crystal  symmetry  case  functional  remark  γ<sub>surf</sub> [J/m2]  measured
Au<sub>5</sub>Pd<sub>4</sub>(001) surface  Immm  11.9 Å film  PBEsol  -  1.81  -
InYSe<sub>3</sub>(010) surface  P2<sub>1</sub>/m  4.1 Å film  HSE06  -  0.31  -
Zn<sub>3</sub>Pt(100) surface  I4/mmm  7.6 Å film  HSE06  doubtful: it includes the strain energy of another functional's geometry  1.24  -
NiMgSi(100) surface  P4/nmm  5.8 Å film  LDA  doubtful: it includes the strain energy of another functional's geometry  1.46  -
TiNiSi-type PtTiGe(010) surface  -  3.9 Å film  PBEsol  -  1.89  -
BaSrPdGa  R3m  (11-20) surface, 4.4 Å film  PBEsol  -  0.58  -
double perovskite MoFeCa<sub>2</sub>O<sub>6</sub>(010) surface  -  5.5 Å film  PBEsol  -  1.02  -
ordered InAs<sub>0.25</sub>Sb<sub>0.75</sub>(010) surface  C2/m  4.2 Å film  PBEsol  -  0.45  -
ordered Mg<sub>0.2</sub>Hg<sub>0.8</sub>Se<sub>0.2</sub>Te<sub>0.8</sub>(010) surface  Imm2  6.8 Å film  LDA  doubtful: it includes the strain energy of another functional's geometry  0.38  -
FeAs<sub>4</sub>(001) surface  C2/m  18.6 Å film  r2SCAN  doubtful: it includes the strain energy of another functional's geometry  1.36  -
Sb3Te2Se2  C2/m  (010) surface, 10.7 Å film  r2SCAN  -  0.27  -
Y4N2Te3  C2/m  (010) surface, 8.1 Å film  r2SCAN  -  0.86  -
A15 iron(001) surface  Pm-3n  7.2 Å film  r²SCAN+rVV10  doubtful: it includes the strain energy of another functional's geometry  2.72  Fe (α (bcc), Im-3m): mean surface energy = 2.2 J/m²
SnPdBa(001) surface  P2<sub>1</sub>3  7.1 Å film  HISS  doubtful: it includes the strain energy of another functional's geometry  0.77  -
Zn<sub>3</sub>Cu<sub>2</sub>Au<sub>3</sub>(10-10) surface  P-62m  18.1 Å film  LDA  doubtful: it includes the strain energy of another functional's geometry  1.76  -
TiNb2As  I-4  (110) surface, 14.4 Å film  HSE06  doubtful: it includes the strain energy of another functional's geometry  1.77  -
Ni<sub>2</sub>Co<sub>2</sub>Fe<sub>3</sub>(11-20) surface  R3m  4.9 Å film  PBEsol  -  2.69  -
Bi<sub>2</sub>Sn<sub>2</sub>Ca(10-11) surface  R-3m  11.6 Å film  PBEsol  -  0.78  -
InMg<sub>2</sub>NaSe<sub>4</sub>(100) surface  I-42m  9.4 Å film  PBEsol+D3  doubtful: it includes the strain energy of another functional's geometry  0.80  -
Li<sub>2</sub>ZrO<sub>3</sub> (lithium zirconate)  Cmmm  (100)-oriented surface, 8.4 Å film  r2SCAN  -  0.94  -
Zn<sub>3</sub>NbTi<sub>2</sub>(110) surface  P4/mmm  4.0 Å film  HSE06  doubtful: it includes the strain energy of another functional's geometry  1.89  -
Mn<sub>2</sub>WSi(110) surface  Fm-3m  6.1 Å film  HISS  doubtful: it includes the strain energy of another functional's geometry  1.68  -
Li<sub>2</sub>PtF<sub>6</sub> (lithium hexafluoroplatinate(IV))  P4<sub>2</sub>/mnm  (100)-oriented surface, 7.0 Å film  PBEsol  -  1.20  -
CuSiAsS  R3m  (11-20) surface, 3.8 Å film  HISS  doubtful: it includes the strain energy of another functional's geometry  0.54  -
Zn<sub>2</sub>PdBa(001) surface  Cmcm  15.1 Å film  HSE06  doubtful: it includes the strain energy of another functional's geometry  0.68  -
Ti3W4  Fmm2  (010) surface, 11.3 Å film  AM05  doubtful: it includes the strain energy of another functional's geometry  2.95  -
SnPb<sub>4</sub>SSe<sub>4</sub>(11-20) surface  R3m  4.3 Å film  PBEsol  -  0.26  -
Mg<sub>2</sub>Si (magnesium silicide)  Fm-3m  (111)-oriented surface, 7.3 Å film  PBEsol  -  0.68  -
HfMgSb(001) surface  P4/nmm  14.7 Å film  r²SCAN+SOC  -  0.60  -
Mn<sub>2</sub>ScYCSi<sub>2</sub>(010) surface  Cm  7.4 Å film  PET-OMat-S (machine-learned potential)  -  1.95  -
AlNaSe<sub>2</sub>(010) surface  C2/c  8.8 Å film  HSE06  -  0.11  -
AuRhNb(100) surface  I4mm  8.4 Å film  r2SCAN  -  2.39  -